Simulation summary

r2SCAN gives RhPt in No. 123 a heat of formation of -0.02 eV per atom. r²SCAN+rVV10 predicts that La2Ge2Br in No. 141 has a ρ_calc of 5.83 g cm⁻³, a cohesion energy of 4.89 eV per atom and a DOS at the Fermi level of 0.341 per eV per atom. LDA gives Ba2N3 in No. 2 a ρ_calc of 4.92 g cm⁻³ and a DOS at the Fermi level of 0.65 per eV per atom. derived from VASP (r²SCAN) and from harmonic phonons (PBEsol) gives SmCo2B2 in No. 139 a volumetric heat capacity at 298 K (PBEsol, harmonic approximation) of 2.62 MJ/(m³·K). PBEsol gives SrHf2N3 in No. 164 an atomic volume of 13.0 Å³ per atom. Experimentally, Li7Ge2 (Cmmm) has a density of 2.25 g/cm³. r2SCAN predicts that Li7Ge2 in No. 164 has a ρ_calc of 2.37 g cm⁻³, an energy relative to competing phases of 10 meV atom⁻¹, a cohesion energy of 2.44 eV per atom and a DOS at the Fermi level of 0.23 per eV per atom. r2SCAN predicts that ThP3 in P63/mmc has a ρ_calc of 6.40 g cm⁻³, a cohesion energy of 4.76 eV per atom and a DOS at the Fermi level of 0.38 per eV per atom. r²SCAN, of the electrons alone gives Cs8Hf4AsF21 in P321 a refraction index of 1.633 and a n_max − n_min of 0.224. PBEsol gives Cs2LiTlF6 in Fm-3m a ρ_calc of 5.89 g cm⁻³. r²SCAN+rVV10 predicts that K2In3 in No. 139 has a heat of formation of -0.25 eV per atom. r2SCAN predicts that NaTlO2 in No. 166 has a ρ_calc of 8.02 g cm⁻³ and a cohesion energy of 3.42 eV per atom. PBE predicts that BaPdSn in No. 198 has a magnetic moment of 0.00 μ_B/atom. HSE06 gives CuMgAlSe3 in Cm an atomic volume of 23.4 Å³ per atom. Measurements on Y2O3 (Ia-3) find a formation enthalpy of -1905.3 kJ/mol (298 K). r2SCAN gives hexagonal Y2O3 in No. 164 a heat of formation of -3.82 eV per atom. r²SCAN+rVV10 gives NaCu6Se4 in R-3m a ρ_calc of 6.27 g cm⁻³, an energy relative to competing phases of 45 meV atom⁻¹, a cohesion energy of 3.63 eV per atom and a DOS at the Fermi level of 0.34 per eV per atom. DD-r²SCANH with spin-orbit coupling gives double perovskite Cs2AgAsCl6 in Fm-3m a DD-r2SCANH minimum direct gap minus fundamental gap of 1.15 eV. PBE predicts that InSbTe in P3m1 has a computed band-gap energy of 0.00 eV. optB86b-vdW predicts that NaNbMoO6 in No. 8 has a computed band-gap energy of 2.56 eV. Measurements on Ti2AlC (P63/mmc) find a density of 4.1 g/cm³ (211 MAX phase). PBEsol predicts that Ti2AlC MAX phase has a ρ_calc of 4.11 g cm⁻³ and a DOS at the Fermi level of 0.32 per eV per atom. r2SCAN predicts that PbMgZn2Te4 in No. 160 has a ρ_calc of 5.68 g cm⁻³, an energy relative to competing phases of 38 meV atom⁻¹ and a cohesion energy of 2.71 eV per atom. r2SCAN predicts that Sr6GaGe in No. 38 has an atomic volume of 42.1 Å³ per atom. r²SCAN+rVV10 with independent particles and r²SCAN+rVV10's gap, where absorption reaches 1 per μm gives Tl2PoI6 in No. 225 (remark: by direct transitions alone, 0.42 eV above the indirect gap) a photon energy at which the absorption coefficient reaches 1 μm⁻¹ of 1.97 eV. phonons alone in r²SCAN, at 300 K gives phi-AgIn2 in I4/mcm an electron MFP at 300 K from r²SCAN of 7.8 nm. r²SCAN+rVV10 predicts that GaGeTe in R-3m has a hole effective mass in the heaviest direction of 0.76 m_0, an energy separation between the highest and second-highest valence bands at the VBM k-point of 0.76 eV, a minimum CB to CB+1 separation ΔE_min around the CBM of 0.60 eV, a minimum VB1–VB2 splitting over states near the VBM of 0.66 eV and a max(⟨me*⟩, ⟨mh*⟩) of 0.23 m_0.